According to PBEsol, Ni9CuAg2 (C2/m) (remark: doubtful: it relaxed to a cell whose proportions differ from the given one's by over 8%) has a ΔE_mix vs. R3̄m Ni₃Cu and R3̄m Ni₃Ag of 5.171 meV/atom, a ν_H of 0.330, a longitudinal acoustic velocity (polycrystalline average) of 5.518 km/s, a polycrystalline shear wave velocity of 2.780 km/s and a Debye characteristic temperature from elastic data of 410.6 K.